When CaRh2Ga in P63/mmc is calculated with DFT (r2SCAN), the real permittivity ε′ at 633 nm is -10 and the imaginary relative permittivity (2nk) at 633 nm is 19.